Simulation summary

We ran transition-state theory on rev-vdW-DF2//r2SCAN+rVV10 on the reaction C3H9OSi* + H2O → C3H10OSi + OH* at a full inhibitor layer of (dimethylamino)trimethylsilane (bound by SiMe3(NMe2) + H* → SiC3H9* + C2H7N; 3.0 per nm²) on monoclinic ZrO2(-111), hydroxylated (4.5 bridging OH per nm²) (10 Pa gas pressure, 1.33 nm² cell) (remark: r2SCAN+rVV10 missed its lab check on layers' densities and losses; a higher saddle may lie on the way) and found that its Arrhenius activation energy of the reaction from the adsorbed state at 250 °C is 0.75 eV, its log10 of the surface reaction rate constant relative to the adsorbed state, k in s⁻¹, T = 250 °C is 5.0, its lg(k_rev/s⁻¹), T = 250 °C is 11.8 and its log10 of the reactive sticking coefficient at 250 °C is -6.0.

When the Mg–Ni pair (neutral atoms, isolated) (ΔE = E_pair − ΣE_atom, lowest electronic state identified) is calculated with scalar-relativistic CCSD(T) (remark: not checked against measurements; less sure, as one determinant describes the pair poorly), the potential energy of interaction with the atoms 1.2 Å apart is 20.32 eV.

When NbRh3 in P63/mmc (Fuchs–Sondheimer p = 0, no grain-boundary scattering, averaged over orientations) is calculated with r2SCAN + a Boltzmann size-effect model (remark: not checked against measurements; its bulk resistivity comes from a calculation that missed its lab check), the resistivity of a 5 nm wide square wire at 295 K is 30.3 μΩ·cm, the resistivity of a 10 nm wide square wire at 295 K is 20.5 μΩ·cm, the resistivity of a 20 nm wide square wire at 295 K is 15.6 μΩ·cm and the resistivity of a 50 nm wide square wire at 295 K is 12.6 μΩ·cm.

When an O vacancy with added H near the interface of amorphous Al2O3 on amorphous InGaZn4O7 (6.4 Å into the amorphous InGaZn4O7 from interface 1) is calculated with DFT-HSE06 (remark: one site in one model; the glass itself may hold the carrier; the passivant doesn't stay bonded at the defect; includes a wider rearrangement of the stack; this method missed its lab check), the +3/+1 trap level above the valence band edge of amorphous InGaZn4O7 is 2.01 eV.

When gaseous Nb(OMe)2⁻ (triplet, anion of: dimethoxoniobium) is calculated with ωB97X-D3(BJ), the vibrational zero-point energy is 2.230 eV.

When a suspended (001)-oriented film, 0.59 nm in thickness, of niobium arsenide in I41md (non-symmetric slab, 4 layers of atoms, niobium-terminated upper face decorated with ordered hydrogen adatoms at an areal density of 8.3 nm⁻²) is calculated with PBEsol + non-self-consistent spin-orbit coupling on rescaled r2SCAN geometries (remark: functionals differ widely on its moments), the electronic density of states D(E_F) per atom of the conducting material is 0.908 states/(eV atom).

We ran optB88-vdW//rev-vdW-DF2 on the surface reaction SiCH3(ads) + H(ads) → CH4(ads) + Si(ads) on Si-terminated PtSi(011) (lattice parameters b < a < c) (remark: the same calculation in rev-vdW-DF2 missed its lab check) and found that its transition-state energy relative to the separately adsorbed reactants is 2.07 eV.

We ran harmonic transition-state theory on optB88-vdW//rev-vdW-DF2 on the surface reaction CH4_ads → CH3_ads + H_ads on CoAl(110), Al/Co termination (remark: the same calculation in rev-vdW-DF2 missed its lab check on barriers) and found that its log10 of the forward rate coefficient in s⁻¹ at 200 °C is 4.3, its log10 of the forward rate coefficient in s⁻¹ at 300 °C is 5.4, its log10 of the forward rate coefficient in s⁻¹ at 400 °C is 6.2, its log10 of the reverse reaction rate per site in s⁻¹ at unit coverages and 300 °C is 4.6 and its log10 of the reactive sticking coefficient at 300 °C is -5.9.

When silicon carbide in P63mc (4H phase, isotropic in-plane tensile strain in (11-20), relaxed along the plane normal) is calculated with RPBE, the mean in-plane true stress σ_∥ (biaxial ε = 0.8%) is 4.08 GPa, the mean in-plane true stress σ_∥ (biaxial ε = 2%) is 9.83 GPa, the mean in-plane true stress σ_∥ (biaxial ε = 4%) is 18.4 GPa, the mean in-plane true stress σ_∥ (biaxial ε = 6%) is 25.5 GPa, the mean in-plane true stress σ_∥ (biaxial ε = 8%) is 31.2 GPa and the mean in-plane true stress σ_∥ (biaxial ε = 10%) is 35.5 GPa.

When the gas-phase dissociative ionization e⁻ + SiPh(OMe)2 → SiPh(OMe) + OCH3⁺ (rearranged) + 2 e⁻ is calculated with r2SCAN-D4//ωB97X-D3(BJ) (remark: not checked against measurements), the 0 K thermochemical limit for the reaction is 10.74 eV.

We ran r2SCAN with HSE06 band edges + a hydrogenic model with r2SCAN's band mass on hafnium substituting for indium in wurtzite indium nitride in P63mc (remark: an unsure finite-size correction; spin-orbit coupling matters here, and is left out; less sure for a partly filled d or f shell; this method missed its lab check) and found that its ε(+/0) − E_v is 0.67 eV and its donor ionization energy (+/0) is 0.01 eV.

We ran PBEsol on r2SCAN geometries on the extrinsic stacking fault (ESF) on (111) in cadmium telluride in F-43m (remark: not checked against measurements) and found that its planar fault energy is 11.8 mJ/m².

When the reaction HfCl4 → HfCl3* + Cl* at a full inhibitor layer of bis(dimethylamino)dimethylsilane (bound by SiMe2(NMe2)2 + H* → SiC4H12N* + C2H7N; 1.9 per nm²), less one molecule per cell, on model ruthenium native oxide, disordered RuO2 on Ru(0001), OH density 3.8 per nm² (10 Pa gas pressure, 1.57 nm² cell) is calculated with transition-state theory on optB88-vdW//r2SCAN+rVV10 (remark: not checked against measurements; its electronic state is in doubt; one patch of a glass that a learned potential made; with estimated vibrations), the log10 of the site-normalized net reaction rate in s⁻¹ at 150 °C, with competing channels neglected is 4.2, the log10 of the site-normalized net reaction rate in s⁻¹ at 250 °C, with competing channels neglected is 4.1 and the log10 of the site-normalized net reaction rate in s⁻¹ at 350 °C, with competing channels neglected is 4.1.

When technetium substituting for gallium in IGZO in P2/m (no cation disorder, net spin moment per supercell 1 μB in charge state +3 and 2 μB in charge state +2) is calculated with DFT-r2SCAN (remark: one charge would lose its carrier to a band; this method missed its lab check), the ε(3+/2+) − E_v is -0.25 eV and the E_c − ε(3+/2+) is 2.04 eV.

We ran optB88-vdW//rev-vdW-DF2 on the reaction CoCp(CO)* → Co(Cp)* + CO* on Si-terminated CoSi2(111) (remark: this method puts whole depositions too far uphill) and found that its reaction energy with each species adsorbed separately is -0.86 eV.

We ran harmonic transition-state theory on rev-vdW-DF2 on the reaction Ru(C2H5)Cp(CO)2* → Ru(C2H5)Cp(CO)* + CO* on Ru(10-11) (remark: this method missed its lab check on barriers; a bond is so stretched that an adsorbate may be little more than its pieces; the saddle is mainly another motion than the bond's breaking) and found that its log10 of the reverse reaction rate per site in s⁻¹ at unit coverages and 300 °C is -3.9.

We ran optB88-vdW//rev-vdW-DF2 on the surface reaction SiH2N(C(CH3)(NCH(CH3)2))(CH(CH3)2)(ads) → SiHN(C(CH3)(NCH(CH3)2))(CH(CH3)2)(ads) + H(ads) on δ-Ni2Si(100) with Ni termination (lattice parameters b < a < c) (remark: the same calculation in rev-vdW-DF2 missed its lab check) and found that its activation energy from the adsorbed reactant is 0.36 eV.

When a Ga atom (neighbours O at 1.83, 1.84 and 1.85 Å; H at 1.63 Å; nearest metal Ga at 2.75 Å; 1.63 Å from the defect) at an O vacancy holding one H (charge +1; as H on metal; the missing O was bonded to 3 Ga; nearest metals Ga at 1.8 Å, Ga at 1.8 Å, Ga at 2.2 Å, Ga at 3.5 Å and Ga at 3.9 Å) in a-In-Ga-O (cation ratio In:Ga = 1:5) is calculated with LAK on r2SCAN geometries (remark: such values missed their lab check; a learned potential made the glass; the sign means little, as η is near 1), the ⁷¹Ga QCC (C_Q) is -18.2 MHz and the η (EFG) is 0.98.

When a full inhibitor layer of 3-hexyne (bound by hexyne → C6H9* + ½ H2) on bare Pt(111) (1.67 nm² cell, 3.0 molecules per nm²) is calculated with r2SCAN+rVV10, the largest gap diameter with the least tightly bound molecule missing is 3.7 Å, the van der Waals surface coverage is 0.93, the maximum pinhole diameter is 1.5 Å and the average height of each molecule's highest atom above the surface is 4.7 Å.

We ran RPBE//rev-vdW-DF2 on the SiI3 adsorbate on a Si/Ti-terminated (131) slab of C54-type TiSi2 (bulk axes a < b < c) (remark: the same calculation in rev-vdW-DF2 missed its lab check; some starts fell apart, so it may be short-lived) and found that its ΔE_f (vs. HI(g), SiH4(g), H2(g)) is -3.32 eV.

When CH3C(O)O on Ni(111) is calculated with rev-vdW-DF2, the d_min(O–Ni), adsorbate O to surface Ni is 1.93 Å, the max. C-H bond length (adsorbate) is 1.10 Å, the C–C bond distance in the adsorbate is 1.50 Å and the d(C–O) in the adsorbate is 1.27 Å.

When Cl substituting for Cu at the coincidence interface of Al-terminated θ-CuAl2(001) with Ti(0001) (Γ = 1/1.08 atoms/nm², 3:15 interface supercell, twisted by 15°, Ti lattice strained 0.1% and -3.6%) is calculated with DFT-PBEsol (remark: not checked against measurements; an idealized interface, with no sites tried inside the Ti; the partner has distorted; the interface was relaxed in a higher electronic state; the solute relaxes over 1 Å off that site), the segregation energy at the most stable site, relative to a substitutional site in bulk CuAl2 (negative = favorable segregation) is -2.48 eV.

When the reaction SiMe3(NMe2) → C5H14NSi* + H* (by C-H scission, with the H going to the surface's Cl; SiMe3(NMe2) = (dimethylamino)trimethylsilane) on Cu(100), with half a layer of Cl in fourfold hollows (c(2×2)) (1.01 nm² supercell) is calculated with rev-vdW-DF2//r2SCAN+rVV10 (remark: r2SCAN+rVV10 missed its lab check on barriers), the ΔE‡ (from the adsorbed state) is 1.94 eV and the E_TS relative to the separated reactants is 1.39 eV.

When the surface step H2O* + I* → HI* + OH* on the (110) face of molybdenum is calculated with harmonic transition-state theory on optB88-vdW//rev-vdW-DF2 (remark: the same calculation in rev-vdW-DF2 missed its lab check on barriers), the log10 of the site-normalized forward rate constant in s⁻¹ at unit coverages, 200 °C is 0.3, the log10 of the site-normalized forward rate constant in s⁻¹ at unit coverages, 300 °C is 2.3, the log10 of the site-normalized forward rate constant in s⁻¹ at unit coverages, 400 °C is 3.7 and the log10 of the reverse reaction rate per site in s⁻¹ at unit coverages and 300 °C is 10.7.

We ran optB86b-vdW on r2SCAN geometries on Pt on Mo's site in MoSi2 in I4/mmm (rich limits set by the pure elements or spontaneous vacancies, ignoring other compounds) (remark: not checked against measurements; may not be converged with the cell's size) and found that its heat of solution of bulk platinum at the Mo-rich limit is 1.95 eV and its heat of solution of bulk platinum at the Si-rich limit is 0.57 eV.

We ran HISS + transition-state theory with r2SCAN prefactors on oxygen vacancy in amorphous mixed Ga–Zn oxide, metal ratio Ga:Zn = 1:1 (independent structural model 8 with 162 atoms) (remark: a learned potential made the glass; not checked against measurements) and found that its log10 of the defect diffusion coefficient in cm²/s at 100 °C, with the Fermi level at the CBM and trapping at charge 0 is -36.8, its log10 of the defect diffusion coefficient in cm²/s at 200 °C, with the Fermi level at the CBM and trapping at charge 0 is -28.9, its log10 of the defect diffusion coefficient in cm²/s at 300 °C, with the Fermi level at the CBM and trapping at charge 0 is -23.7 and its log10 of the defect diffusion coefficient in cm²/s at 400 °C, with the Fermi level at the CBM and trapping at charge 0 is -20.1.

We ran DFT-PBEsol on Hf0.5Zr0.5O2 in the polar orthorhombic Pca2_1 structure with Mg replacing 3.12% of the cations and O vacancies on 1.56% (compensating) and 3.12% (uncompensated) of the O sites (mechanically free, single Zr16Hf15MgO61 SQS, monodomain, long axis as 1, polarization as 3, sign of P taken from the fluorite reference) (remark: not checked against measurements) and found that its piezo coefficient d33 is -2.7 pm/V, its piezo coefficient d31 is -0.7 pm/V, its piezo coefficient d32 is -2.1 pm/V, its piezo coefficient d15 is 0.1 pm/V, its piezo coefficient d24 is 13.2 pm/V and its d33,f piezo coefficient of a clamped thin film (c-axis direction) is -3.57 pm/V.

We ran CCSD(T)//ωB97X-D3(BJ) on dissociative electron ionisation of an isolated GaCl2(AsH3) molecule giving neutral GaCl(AsH3), Cl⁺ and 2 outgoing electrons (remark: not checked against measurements) and found that its 0 K thermochemical limit for the reaction is 15.10 eV.

When an adlayer of atomic Si on Si-terminated MnP-type RhSi(011) (axes b < a < c) (surface cell area 1.58 nm²) is calculated with rev-vdW-DF2, the WF at 10.1 per nm² is 4.69 eV, the layer-averaged Bader charge of the adsorbates at a surface density of 10.1 nm⁻² is 0.20 e, the WF at 12.6 per nm² is 4.66 eV, the layer-averaged Bader charge of the adsorbates at a surface density of 12.6 nm⁻² is 0.14 e, the WF at 15.2 per nm² is 4.76 eV and the layer-averaged Bader charge of the adsorbates at a surface density of 15.2 nm⁻² is 0.12 e.

When an O atom (neighbours In at 2.08 Å (which has 4 O), In at 2.11 Å (6 O), Zn at 2.11 Å (4 O), In at 2.25 Å (6 O); 2.93 Å from the defect) at an O vacancy holding one H (charge 0; as H on metal; the missing O was bonded to 3 In and 1 Ga; nearest metals In at 1.8 Å, In at 1.9 Å, In at 2.5 Å, In at 3.3 Å and In at 3.4 Å) in amorphous mixed oxide of indium, gallium and zinc in the atomic proportions 4:1:1 is calculated with HSE06 on r2SCAN geometries (remark: a learned potential made the glass; it may ionize in a larger cell; this form is never the stable one in HSE06), the s contribution to the local spin moment in the PAW sphere is 0.008 electrons and the spin-up minus spin-down p occupancy of the atom's PAW sphere is 0.079 electrons.

When CHCHN(ads) on NiSi2(111) with Si termination is calculated with rev-vdW-DF2, the d_min(C–Si), adsorbate C to surface Si is 1.85 Å, the d_min(N–Si), adsorbate N to surface Si is 1.72 Å, the d_min(N–Ni), adsorbate N to surface Ni is 2.04 Å, the max. C-H bond length (adsorbate) is 1.10 Å, the C–C bond distance in the adsorbate is 1.37 Å and the d(C–N) in the adsorbate is 1.37 Å.

When the gas-phase dissociative electron attachment e⁻ + Si(iBu)Cl3 → Si(iBu)Cl2 + Cl⁻ is calculated with ωB97M-V//ωB97X-D3(BJ) (remark: not checked against measurements), the 0 K thermochemical limit for the reaction is 1.27 eV.